Simulation summary

According to r²SCAN + spin-orbit coupling, B1 lanthanum antimonide (crystal structure from r2SCAN) (remark: without dispersion, so weakly bound layers or chains may lie too far apart; its Fermi surface is small, so slight doping could change this greatly) has a mean Fermi velocity vF of 4.72 ×10⁵ m/s. According to PBEsol, the band of the bend of OH bonded to Si (mixed with the Si-O stretch of OH bonded to Si; the higher in wavenumber of 2 such; 4 modes per cell) at the reacting site after the step Hf-O-H* + HfCl4 → Hf-O-HfCl3* + HCl (earlier: HfCl4 binds at O-H and loses Cl as HCl, then H2O replaces the grafted group's Cl with OH, releasing HCl (three times)) on (101) surface of α-cristobalite SiO2 with 4.9 Q³ silanols/nm² (in-plane cell area of 1.6 nm²) (remark: not checked against measurements; the product may have lower forms; rough, from few k-points) has a per-cell infrared absorption intensity summed over x and y in the surface plane of 490 km/mol. At the rev-vdW-DF2 level, HCOO adsorbed on the Mo(110) surface precovered with 6.2 × 10^14 O atoms/cm² (in-plane cell area 1.12 nm²) (remark: this method missed its lab check on clean surfaces) shows a reaction energy to form it from the gases H2O, CH4 and H2 of 0.20 eV and an adsorption energy relative to that on the clean surface (positive = destabilized) of 0.35 eV. At the ωB97M-V//ωB97X-D3(BJ) level, the gas-phase dissociation BCl2(OPh)⁻ → BCl(OPh)⁻ + Cl (remark: not checked against measurements) shows a dissociation energy (T = 0 K) of 3.99 eV. According to ωB97M-V//ωB97X-D3(BJ), gaseous CF2=CH (name: 2,2-difluorovinyl radical) has a C 2p contribution to the orbital occupied by the extra electron at the optimized anion geometry of 74 %, a C 2s contribution to the orbital occupied by the extra electron at the optimized anion geometry of 17 %, a F 2p contribution to the orbital occupied by the extra electron at the optimized anion geometry of 6 % and a r_rms (added-electron orbital, anion at its optimized geometry) of 1.4 Å. At the r²SCAN+rVV10 level, tetrakis(tert-butoxo)hafnium adsorbed on a-Si3N4 surface bearing 4.3 NH2 groups and 4.3 NH groups per nm² (A = 2.33 nm² per cell) (remark: not checked against measurements; one patch of a glass that a learned potential made; the slab has a lower form) shows an E_ads of the molecule (negative = bound) of -1.50 eV. At the ωB97M-V//ωB97X-D3(BJ) level, the gas-phase dissociative ionization e⁻ + Co(NO) → Co⁺ + NO + 2 e⁻ (remark: not checked against measurements; a ground state's spin is unsure; spin-contaminated; lacks the spin-orbit correction) shows a thermodynamic energy threshold E_thr at 0 K of 8.56 eV. At the r²SCAN+rVV10 level, a C atom (bonded to H, 2 C and Hf; one of 5 alike) of intact adsorbed HfCp(NMe2)3 on clean (110) surface of tungsten (at a coverage of 0.88/nm²) shows a r(C-H) of 1.08 Å, a shortest C–C bond length of 1.41 Å, a d_max(C–C) of 1.42 Å, a r(C-Hf) of 2.62 Å and a vertical position with respect to the top non-H surface atom prior to adsorption of 5.2 Å.